Relaxed structures from a DFT study of randomly placed Pt atoms on Rh sites in Rh (Fm-3m); 5.8 per 100 lattice sites

They can include metastable forms, forms that only their symmetry keeps from distorting, and reference structures, such as a clean host or a free molecule. Many lattices were held, and may come from another functional. Learned potentials proposed many of the starting structures, and made any amorphous part.

A periodic cell (12 Pt and 196 Rh atoms), relaxed in PBEsol with the lattice free:
208
Lattice="3.7881 -9.4488 9.4529 3.7847 -7.5749 -11.358 13.235 5.6661 0.0063" pbc="T T T"
Rh 5.673 -7.58 -9.47
Rh 7.559 -5.702 -9.48
Rh 11.351 -5.69 -9.469
Rh 9.474 -3.819 -9.481
Rh 13.246 -3.81 -9.452
Rh 17.018 -3.798 -9.46
Rh 15.142 -1.905 -9.451
Rh 5.673 -9.469 -7.582
Rh 9.443 -9.466 -7.587
Rh 3.785 -7.571 -7.579
Rh 7.555 -7.578 -7.587
Rh 11.36 -7.572 -7.586
Rh 5.657 -5.699 -7.57
Rh 9.471 -5.689 -7.584
Rh 13.242 -5.683 -7.574
Rh 17.017 -5.691 -7.572
Pt 7.551 -3.815 -7.56
Rh 11.366 -3.808 -7.57
Rh 15.135 -3.796 -7.567
Rh 13.244 -1.907 -7.566
Rh 15.132 -0.013 -7.567
Rh 5.676 -11.367 -5.697
Rh 9.446 -11.362 -5.676
Rh 7.564 -9.477 -5.694
Rh 11.353 -9.455 -5.673
Rh 5.671 -7.566 -5.695
Pt 9.461 -7.574 -5.678
Rh 13.246 -7.57 -5.684
Rh 17.023 -7.58 -5.684
Rh 3.791 -5.679 -5.692
Rh 7.553 -5.684 -5.662
Rh 11.366 -5.675 -5.675
Rh 15.13 -5.685 -5.681
Rh 5.659 -3.791 -5.665
Rh 9.472 -3.804 -5.653
Rh 13.242 -3.799 -5.678
Rh 17.01 -3.8 -5.692
Rh 7.555 -1.886 -5.654
Rh 11.363 -1.899 -5.659
Rh 15.13 -1.918 -5.687
Rh 13.232 -0.01 -5.681
Rh 9.456 -13.252 -3.795
Rh 7.579 -11.368 -3.792
Rh 11.339 -11.359 -3.782
Rh 15.139 -11.356 -3.791
Pt 5.675 -9.464 -3.791
Rh 9.455 -9.473 -3.778
Rh 17.032 -9.453 -3.805
Rh 13.246 -9.448 -3.782
Rh 3.786 -7.572 -3.79
Rh 7.565 -7.558 -3.776
Rh 11.362 -7.572 -3.773
Rh 15.136 -7.567 -3.793
Rh 18.915 -7.578 -3.788
Rh 5.671 -5.678 -3.781
Rh 9.462 -5.669 -3.773
Rh 13.242 -5.68 -3.786
Rh 17.011 -5.696 -3.791
Rh 3.791 -3.772 -3.79
Rh 7.565 -3.798 -3.79
Rh 11.353 -3.79 -3.784
Rh 15.13 -3.795 -3.783
Rh 5.659 -1.894 -3.796
Rh 9.47 -1.896 -3.79
Rh 13.228 -1.914 -3.786
Rh 7.562 0.004 -3.793
Rh 11.35 -0.004 -3.777
Pt 15.128 -0.011 -3.782
Rh 13.226 1.896 -3.781
Rh 9.458 -15.14 -1.908
Rh 11.349 -13.262 -1.917
Rh 15.128 -13.262 -1.902
Rh 7.569 -13.249 -1.902
Rh 5.68 -11.362 -1.889
Rh 9.443 -11.355 -1.917
Rh 13.255 -11.357 -1.915
Pt 17.031 -11.358 -1.902
Rh 7.576 -9.459 -1.885
Rh 15.129 -9.459 -1.912
Rh 18.931 -9.455 -1.9
Rh 11.346 -9.448 -1.911
Rh 5.682 -7.56 -1.885
Rh 9.457 -7.564 -1.893
Rh 13.23 -7.569 -1.91
Rh 17.037 -7.571 -1.907
Rh 3.806 -5.673 -1.892
Rh 7.569 -5.676 -1.889
Rh 11.349 -5.676 -1.893
Rh 15.131 -5.67 -1.905
Rh 1.893 -3.758 -1.895
Rh 5.665 -3.793 -1.892
Rh 9.47 -3.799 -1.892
Rh 13.236 -3.792 -1.893
Rh 17.014 -3.796 -1.881
Rh 3.781 -1.888 -1.893
Pt 7.566 -1.894 -1.891
Rh 11.348 -1.899 -1.89
Rh 15.129 -1.923 -1.889
Rh 5.661 0.007 -1.892
Rh 9.467 0.006 -1.89
Rh 13.216 -0.008 -1.889
Rh 11.343 1.884 -1.889
Rh 13.233 3.777 -1.889
Rh 7.573 -15.132 -0.014
Rh 9.437 -13.256 -0.024
Rh 15.142 -11.354 -0.008
Rh 7.566 -11.349 -0.007
Pt 11.338 -11.341 -0.031
Rh 5.676 -9.461 -0.002
Rh 17.042 -9.461 0.005
Rh 9.441 -9.444 -0.008
Rh 13.243 -9.446 -0.016
Rh 3.8 -7.579 -0.001
Rh 7.569 -7.567 -0.001
Rh 11.348 -7.563 -0.005
Pt 15.132 -7.566 -0.004
Rh 18.917 -7.569 -0.003
Rh 5.675 -5.679 -0.004
Rh 9.463 -5.676 -0.002
Rh 13.23 -5.665 -0.003
Rh 17.033 -5.671 0.002
Rh 3.794 -3.77 0.002
Rh 7.567 -3.796 0.008
Rh 11.353 -3.787 0.002
Rh 15.133 -3.788 -0.002
Rh 1.888 -1.891 -0.004
Rh 5.658 -1.892 0.007
Rh 9.471 -1.895 0.008
Rh 13.228 -1.91 0.003
Rh 0.003 -0.001 -0.001
Rh 3.778 0.001 -0.002
Rh 7.564 0.005 0.012
Rh 11.348 -0.005 0.002
Pt 15.126 -0.007 0.004
Rh 5.674 1.888 -0.003
Rh 9.458 1.885 0.004
Rh 13.221 1.899 0.006
Rh 11.359 3.764 0.004
Rh 7.567 -13.236 1.881
Rh 5.679 -11.345 1.889
Rh 9.434 -11.337 1.895
Pt 13.266 -11.34 1.898
Rh 7.568 -9.457 1.887
Rh 15.152 -9.456 1.905
Rh 11.337 -9.435 1.896
Rh 5.679 -7.57 1.887
Rh 9.459 -7.565 1.888
Rh 13.232 -7.563 1.902
Rh 17.035 -7.57 1.9
Rh 3.793 -5.677 1.899
Rh 7.567 -5.688 1.872
Rh 11.352 -5.676 1.889
Rh 15.133 -5.663 1.902
Rh 1.889 -3.771 1.9
Rh 5.661 -3.783 1.879
Rh 9.471 -3.786 1.877
Rh 13.241 -3.786 1.895
Rh 17.025 -3.788 1.895
Rh 3.779 -1.891 1.886
Rh 7.565 -1.88 1.878
Rh 11.349 -1.894 1.89
Rh 15.131 -1.908 1.908
Rh 5.67 0 1.886
Rh 9.458 -0.001 1.894
Rh 13.227 -0.005 1.906
Rh 11.347 1.887 1.898
Rh 5.678 -13.221 3.762
Rh 7.57 -11.342 3.776
Rh 5.676 -9.454 3.78
Rh 9.454 -9.451 3.78
Rh 13.247 -9.438 3.799
Rh 3.789 -7.563 3.781
Rh 7.565 -7.567 3.776
Rh 11.352 -7.566 3.777
Rh 15.135 -7.562 3.785
Rh 5.662 -5.69 3.776
Rh 9.471 -5.697 3.769
Rh 13.244 -5.674 3.781
Rh 17.023 -5.673 3.782
Rh 3.78 -3.785 3.779
Pt 7.557 -3.786 3.768
Rh 11.365 -3.785 3.771
Rh 15.135 -3.784 3.781
Rh 9.469 -1.871 3.77
Rh 13.241 -1.895 3.784
Rh 11.349 -0.003 3.781
Rh 15.128 -0.005 3.788
Rh 5.679 -11.339 5.668
Rh 7.566 -9.451 5.67
Rh 5.678 -7.564 5.67
Rh 9.46 -7.567 5.669
Rh 13.244 -7.56 5.673
Rh 3.783 -5.675 5.671
Rh 7.556 -5.698 5.68
Rh 11.364 -5.686 5.671
Rh 15.136 -5.674 5.67
Pt 9.471 -3.783 5.684
Rh 13.246 -3.784 5.672
Rh 17.022 -3.783 5.677
Rh 11.363 -1.877 5.672
Rh 15.133 -1.895 5.673
Rh 5.678 -9.451 7.559
Rh 3.787 -7.562 7.56
Rh 7.566 -7.565 7.561
Rh 11.354 -7.568 7.561
Rh 9.461 -5.691 7.573
Rh 13.245 -5.687 7.552
Rh 15.144 -3.783 7.554

A periodic cell (12 Pt and 196 Rh atoms), relaxed in PBEsol with the lattice free:
208
Lattice="3.7863 -7.5665 -11.3516 -11.3485 3.7862 -7.5663 7.5642 11.3488 -3.7859" pbc="T T T"
Rh 0.004 7.556 -22.685
Rh -1.869 3.781 -20.821
Rh 0.009 5.68 -20.814
Rh -5.657 -1.901 -18.892
Rh -3.764 0.003 -18.905
Rh -1.869 1.872 -18.927
Pt -3.787 3.789 -18.923
Rh 0.021 3.785 -18.93
Rh -1.875 5.699 -18.931
Rh 1.897 5.677 -18.922
Rh 0.005 7.558 -18.929
Rh -5.666 -3.78 -17.024
Rh -7.561 -1.889 -17.022
Rh -3.78 -1.893 -17.024
Rh -5.666 0.002 -17.021
Rh -1.886 0.001 -17.026
Rh -3.785 1.872 -17.007
Rh 0.018 1.879 -17.026
Rh 3.77 1.891 -17.043
Pt -1.873 3.786 -17.011
Rh 1.894 3.783 -17.028
Rh 5.658 3.806 -17.039
Rh -3.787 5.705 -17.01
Rh 0.017 5.689 -17.025
Rh 3.781 5.676 -17.026
Rh -1.898 7.56 -17.026
Rh 1.907 7.553 -17.027
Pt 0.004 9.459 -17.028
Rh -3.778 -3.782 -15.133
Pt -0.002 -3.779 -15.138
Rh -5.657 -1.892 -15.143
Rh -1.901 -1.878 -15.134
Rh 1.897 -1.876 -15.141
Rh -7.562 0.012 -15.147
Rh -3.774 0 -15.132
Rh 0.001 0.002 -15.133
Rh 3.765 -0.011 -15.136
Rh -5.668 1.89 -15.13
Rh -1.887 1.881 -15.115
Rh 1.889 1.894 -15.136
Pt 5.658 1.898 -15.127
Rh -3.791 3.787 -15.118
Rh 0.014 3.785 -15.119
Rh 3.767 3.798 -15.132
Rh 7.576 3.806 -15.125
Rh -1.887 5.691 -15.115
Rh 1.897 5.675 -15.131
Rh 5.673 5.679 -15.131
Rh -3.782 7.568 -15.134
Rh 0.005 7.556 -15.12
Rh 3.787 7.565 -15.135
Rh -1.902 9.457 -15.125
Rh 1.909 9.456 -15.125
Rh 3.768 -1.892 -13.256
Rh 1.878 0.001 -13.252
Rh 5.672 -0.009 -13.251
Rh -0.003 -5.684 -13.23
Rh -1.902 -3.781 -13.23
Rh 1.887 -3.773 -13.232
Rh -3.78 -1.888 -13.241
Rh -0.003 -1.88 -13.23
Rh -5.658 0.013 -13.242
Rh -1.889 0.004 -13.241
Rh -7.55 1.881 -13.244
Rh -3.781 1.893 -13.236
Rh 0.001 1.893 -13.24
Rh 3.765 1.91 -13.242
Rh 7.58 1.908 -13.246
Rh -5.666 3.787 -13.245
Rh -1.89 3.787 -13.239
Rh 1.884 3.789 -13.243
Rh 5.67 3.803 -13.23
Rh 9.461 3.784 -13.239
Rh -3.78 5.68 -13.239
Rh 0.004 5.681 -13.239
Rh 3.78 5.68 -13.241
Rh 7.568 5.676 -13.244
Rh -5.661 7.557 -13.242
Rh -1.89 7.567 -13.241
Rh 1.894 7.567 -13.242
Rh 5.671 7.567 -13.242
Rh -3.777 9.461 -13.248
Rh 0.002 9.456 -13.242
Rh -1.902 11.34 -13.243
Rh -1.893 -1.889 -11.35
Rh -0.004 0.001 -11.351
Rh -9.466 1.881 -11.352
Rh -5.655 1.894 -11.361
Rh -1.89 1.895 -11.351
Rh 1.879 1.907 -11.353
Rh -7.545 3.795 -11.354
Rh -3.776 3.787 -11.351
Rh 0.001 3.785 -11.351
Rh 7.564 3.785 -11.351
Rh -5.662 5.679 -11.351
Rh -1.886 5.676 -11.35
Rh 1.891 5.676 -11.351
Rh 5.673 5.677 -11.356
Rh 9.445 5.674 -11.363
Rh -3.776 7.569 -11.351
Rh -0.002 7.569 -11.351
Rh 3.78 7.566 -11.355
Rh 7.562 7.566 -11.357
Rh -1.89 9.458 -11.352
Rh 1.891 9.457 -11.355
Rh 1.879 -5.676 -11.331
Rh -0.003 -3.778 -11.346
Rh 3.77 -3.774 -11.327
Rh 1.876 -1.9 -11.347
Rh 5.676 -1.903 -11.338
Rh -7.559 -0.001 -11.35
Rh -3.775 0.002 -11.349
Pt 3.777 0.002 -11.344
Rh 5.671 1.921 -11.349
Rh 3.78 3.791 -11.35
Rh -5.653 9.46 -11.345
Rh -0.002 11.338 -11.341
Rh -3.777 11.35 -11.348
Rh -1.899 13.24 -11.338
Rh 1.889 -3.782 -9.455
Rh -3.783 -1.89 -9.46
Rh -0.006 -1.893 -9.459
Rh -5.658 -0.009 -9.458
Rh -1.89 0 -9.459
Pt -7.562 1.891 -9.458
Rh -3.779 1.895 -9.462
Rh -0.004 1.892 -9.463
Rh -9.455 3.782 -9.454
Rh -5.661 3.798 -9.461
Rh -1.89 3.785 -9.462
Rh 1.885 3.784 -9.459
Rh 5.678 3.788 -9.46
Rh -7.545 5.668 -9.459
Rh -3.778 5.674 -9.463
Rh -0.001 5.676 -9.462
Rh 3.781 5.679 -9.464
Rh 7.563 5.676 -9.461
Rh -5.663 7.568 -9.457
Rh -1.891 7.566 -9.462
Rh 1.885 7.568 -9.469
Rh 5.674 7.565 -9.469
Rh -7.547 9.458 -9.472
Rh -3.775 9.455 -9.461
Rh -0.001 9.462 -9.464
Rh 3.778 9.455 -9.467
Rh -1.892 11.349 -9.457
Rh 1.887 11.349 -9.467
Rh -0.001 13.24 -9.46
Rh 3.781 -1.909 -9.446
Rh 1.875 0.001 -9.45
Rh 5.675 0.001 -9.432
Rh 3.781 1.91 -9.447
Rh -1.895 -1.894 -7.572
Rh 1.887 -1.903 -7.579
Rh -3.782 0 -7.568
Rh -0.013 -0.002 -7.585
Rh 3.796 -0.001 -7.581
Rh -5.66 1.892 -7.558
Rh -1.895 1.892 -7.574
Rh 1.887 1.902 -7.584
Rh 5.676 1.895 -7.565
Rh -7.558 3.794 -7.553
Rh -3.781 3.785 -7.571
Rh -0.006 3.783 -7.574
Rh 3.783 3.771 -7.586
Rh -5.671 5.678 -7.566
Rh -1.894 5.677 -7.575
Rh 1.876 5.676 -7.586
Rh 5.687 5.674 -7.586
Rh -3.781 7.565 -7.57
Rh -0.008 7.565 -7.578
Rh 3.78 7.563 -7.601
Rh 7.566 7.562 -7.574
Rh -1.889 9.459 -7.57
Rh 1.873 9.458 -7.587
Rh 5.682 9.453 -7.588
Rh -0.004 11.354 -7.571
Rh 3.775 11.36 -7.588
Rh 1.874 13.23 -7.569
Rh 1.881 -3.776 -5.68
Rh -0.012 -1.906 -5.675
Rh -1.892 -0.003 -5.686
Pt 1.893 -0.001 -5.682
Rh -3.787 1.879 -5.69
Rh -0.012 1.903 -5.684
Rh 3.797 1.901 -5.675
Rh -5.685 3.785 -5.685
Rh -1.881 3.785 -5.693
Rh 1.88 3.771 -5.684
Rh -3.784 5.687 -5.691
Rh -0.006 5.676 -5.684
Pt 3.785 5.672 -5.686
Rh -1.896 7.569 -5.682
Rh 1.865 7.557 -5.694
Rh 5.7 7.562 -5.681
Pt 3.792 9.459 -5.693
Rh 7.565 9.451 -5.677
Rh 5.674 11.348 -5.681
Rh -0.016 -0.013 -3.79
Rh -1.9 1.881 -3.803
Rh 1.903 1.889 -3.796
Rh -0.017 3.795 -3.808
Rh 3.804 3.773 -3.785
Rh 1.878 5.684 -3.792
Rh 3.795 7.558 -3.766
Rh 5.69 9.458 -3.773
Pt -0.014 1.878 -1.889
Pt 1.902 3.787 -1.893

A periodic cell (12 Pt and 196 Rh atoms), relaxed in PBEsol with the lattice free:
208
Lattice="-0.0029 7.5662 11.3518 0.0007 -11.3491 7.5676 15.1302 -0.0024 -0.0023" pbc="T T T"
Rh 0.002 -1.892 1.89
Rh 3.783 -1.893 1.89
Rh 7.563 -1.895 1.891
Pt 11.346 -1.895 1.889
Rh 1.895 -0.003 1.888
Rh 5.675 -0.004 1.891
Rh 9.443 0.008 1.889
Rh 13.247 0.01 1.887
Rh 9.456 -5.677 3.783
Rh 0.004 -3.796 3.77
Rh 3.786 -3.785 3.777
Rh 7.562 -3.786 3.783
Rh 11.344 -3.801 3.79
Rh 1.904 -1.892 3.766
Rh 5.674 -1.891 3.777
Rh 9.443 -1.894 3.791
Rh 13.238 -1.894 3.78
Rh 0.002 0.011 3.775
Rh 3.786 -0.001 3.781
Rh 7.561 -0.002 3.783
Rh 11.346 0.009 3.795
Rh 1.906 1.875 3.786
Rh 5.674 1.885 3.788
Rh 9.453 1.876 3.799
Rh 13.225 1.875 3.785
Rh 5.673 -7.569 5.646
Rh 3.779 -5.672 5.645
Rh 1.877 -7.57 5.657
Rh 9.472 -7.568 5.661
Rh 13.237 -7.57 5.672
Rh 7.567 -5.662 5.655
Rh 11.351 -5.672 5.67
Rh 15.127 -5.679 5.666
Rh 1.893 -3.792 5.656
Rh 5.687 -3.779 5.655
Rh 9.454 -3.783 5.675
Rh 13.224 -3.797 5.668
Rh 3.787 -1.878 5.657
Rh 7.566 -1.891 5.668
Rh 11.343 -1.895 5.671
Pt 15.127 -1.894 5.669
Rh 1.905 0.013 5.676
Rh 5.677 0 5.677
Rh 9.451 0.001 5.674
Rh 13.224 0.009 5.679
Rh -0.001 1.884 5.691
Rh 3.786 1.89 5.676
Rh 7.561 1.893 5.677
Rh 11.344 1.887 5.676
Rh 1.909 3.78 5.692
Rh 5.675 3.783 5.677
Rh 9.451 3.782 5.679
Rh 13.22 3.782 5.685
Rh 13.223 -5.677 7.55
Rh 0.004 -11.335 7.577
Rh 1.883 -9.472 7.563
Rh 5.673 -9.487 7.562
Rh 9.465 -9.481 7.552
Rh 13.239 -9.46 7.559
Rh 0 -7.577 7.553
Pt 3.784 -7.57 7.565
Pt 7.555 -7.569 7.553
Rh 11.36 -7.569 7.552
Rh 1.88 -5.676 7.552
Rh 5.686 -5.663 7.564
Rh 9.467 -5.655 7.554
Pt 3.788 -3.783 7.565
Rh 7.563 -3.785 7.565
Rh 11.342 -3.784 7.564
Rh 15.128 -3.788 7.562
Rh 1.894 -1.889 7.565
Rh 5.687 -1.881 7.563
Rh 9.451 -1.904 7.551
Rh 13.223 -1.896 7.572
Rh 3.798 0.003 7.558
Rh 7.549 0 7.554
Rh 11.352 0.003 7.556
Rh 15.118 0.014 7.565
Rh 1.898 1.907 7.559
Rh 5.673 1.897 7.566
Rh 9.449 1.907 7.553
Rh 13.234 1.895 7.566
Rh -0.002 3.775 7.558
Rh 3.786 3.786 7.566
Rh 7.561 3.788 7.566
Rh 11.342 3.784 7.566
Rh 15.128 -9.479 9.443
Rh 13.215 -7.58 9.446
Pt 15.125 -5.665 9.449
Rh 11.356 -1.916 9.445
Pt 9.442 0 9.447
Rh 13.248 0 9.448
Rh 11.354 1.917 9.449
Rh 3.784 -9.475 9.472
Rh 7.555 -9.488 9.472
Rh 11.36 -9.473 9.457
Rh 1.9 -7.583 9.462
Rh 5.677 -7.572 9.486
Pt 9.467 -7.569 9.47
Rh 3.785 -5.672 9.487
Rh 7.556 -5.653 9.475
Rh 11.358 -5.662 9.46
Rh 1.893 -3.768 9.476
Rh 5.688 -3.78 9.476
Rh 9.454 -3.784 9.46
Rh 13.221 -3.771 9.459
Rh 3.794 -1.891 9.474
Rh 7.551 -1.904 9.46
Rh 15.116 -1.904 9.458
Pt 1.892 0.004 9.464
Rh 5.673 0.003 9.461
Rh 3.795 1.908 9.462
Rh 7.548 1.908 9.457
Rh 15.12 1.903 9.456
Rh 1.905 3.774 9.463
Rh 5.671 3.783 9.459
Rh 9.45 3.785 9.455
Rh 13.226 3.77 9.457
Pt -0.002 5.675 9.462
Rh 3.784 5.673 9.46
Rh 7.562 5.672 9.459
Rh 11.342 5.674 9.458
Rh 7.56 3.783 11.35
Rh 11.342 3.769 11.339
Rh 9.44 5.673 11.339
Rh 13.235 5.674 11.349
Rh 3.784 7.564 11.348
Rh 7.557 7.562 11.346
Pt 0 -7.578 11.363
Rh 3.788 -7.569 11.351
Rh 7.552 -7.568 11.366
Rh 11.355 -7.568 11.366
Rh 1.913 -5.665 11.369
Rh 5.676 -5.674 11.36
Rh 9.456 -5.664 11.369
Rh 13.214 -5.664 11.367
Rh -0.001 -3.769 11.369
Rh 3.784 -3.786 11.358
Rh 7.563 -3.784 11.354
Rh 11.346 -3.784 11.356
Rh 1.892 -1.899 11.369
Rh 5.672 -1.892 11.358
Rh 9.444 -1.915 11.363
Rh 13.249 -1.905 11.356
Rh 3.796 0 11.364
Rh 7.549 0 11.363
Pt 11.355 -0.002 11.362
Rh 15.119 -0.001 11.364
Rh 1.894 1.902 11.366
Rh 5.672 1.895 11.353
Rh 9.439 1.911 11.36
Rh 13.25 1.9 11.353
Rh -0.001 3.768 11.363
Rh 3.786 3.784 11.353
Rh 1.904 5.673 11.363
Rh 5.671 5.672 11.351
Rh 3.782 -5.673 13.248
Rh 7.563 -5.672 13.248
Rh 11.346 -5.673 13.249
Rh 1.895 -3.778 13.247
Rh 5.673 -3.784 13.246
Rh 9.451 -3.785 13.242
Rh 13.236 -3.783 13.248
Rh 0 -1.896 13.249
Rh 3.784 -1.893 13.246
Rh 7.561 -1.896 13.246
Rh 1.892 -0.001 13.244
Rh 5.673 -0.001 13.239
Rh -0.001 1.896 13.245
Rh 3.784 1.89 13.241
Rh 7.561 1.894 13.242
Rh 1.894 3.778 13.239
Rh 5.671 3.783 13.241
Rh 9.436 3.768 13.241
Rh 13.248 3.767 13.244
Rh 0 -5.662 13.26
Rh 11.345 -1.906 13.258
Rh 9.44 -0.003 13.256
Rh 13.251 -0.003 13.256
Rh 11.344 1.901 13.256
Rh 1.904 -5.672 15.127
Rh 5.674 -5.674 15.134
Rh 9.453 -5.672 15.134
Rh 13.224 -5.673 15.125
Rh -0.001 -3.772 15.125
Rh 3.784 -3.782 15.136
Rh 7.562 -3.785 15.135
Rh 11.343 -3.782 15.134
Rh 1.89 -1.891 15.132
Rh 5.672 -1.896 15.13
Rh 9.453 -1.896 15.133
Rh 13.237 -1.893 15.135
Rh -0.004 -0.001 15.132
Rh 3.784 0.001 15.133
Rh 7.562 -0.001 15.13
Rh 11.343 -0.005 15.135
Rh 1.889 1.888 15.128
Rh 5.671 1.892 15.127
Rh 13.236 1.886 15.133
Rh 1.901 -3.773 17.025
Rh 5.672 -3.789 17.021
Rh 9.452 -3.784 17.024
Rh 13.226 -3.773 17.023
Rh -0.003 -1.892 17.024
Rh 3.779 -1.909 17.009
Rh 7.562 -1.909 17.007
Rh 11.347 -1.899 17.022
Rh 11.342 -3.774 18.903
